Calculated properties

Calculations on W incorporated on the Mo sublattice (site 1 of 2) in α-NiMoO4 (dopant: W, 12.5%) with vdW-DF yield a net spin magnetic moment per cell of 16 μB and a largest local magnetic moment (spin contribution) of 1.571 μB. Calculations on Pd incorporated on the Cu sublattice in orthorhombic SrYCuSe3 [#63] (dopant: Pd, 16.7%) with r²SCAN yield a lattice parameter a of 4.079 Å, a b lattice parameter of 13.64 Å, a c of 10.59 Å, a ⟨d⟩ from the doped site to its 4 NNs of 2.593 Å and a volumetric strain based on volume per atom of 0.186 %. With PBEsol+DMFT, we obtain for Nb3In [P4/mmm] a maximum long-time d-shell magnetic moment in the paramagnetic phase of 0.089 μB, an instantaneous d-shell moment (maximum over sites) of 1.760 μB and a mass enhancement factor of 1.106. With DFT-LDA, we obtain for Ga incorporated on the Sn sublattice in monoclinic Sn2Nb2O7 [#12] (dopant: Ga, 25%) (remark: doubtful: differences from other cells or methods may come from unequal k-meshes, smearings or other settings) a largest local magnetic moment (spin contribution) of 0.357 μB. With HSE, we obtain for a neutral native Si interstitial in monoclinic Zn2Si3O8 [#12] (26-atom supercell, referenced to the pure elements) (remark: doubtful: it includes the strain energy of another functional's geometry) a formation enthalpy of 3.94 eV. Calculations on the (100) surface of MgNi2P2 [I4/mmm] (11.5 Å film) with GGA-PBEsol yield an electron work function of 4.49 eV. Calculations on As incorporated on the P sublattice in wurtzite InP (1 in every 18 substituted) with GGA-PBEsol yield a substitution energy of 0.07 eV. Calculations on orthorhombic Y4IrTe3 [#65] with HSEsol yield an electronic density of states near the Fermi level (within about 0.4 eV) of 0.487 states/eV per atom.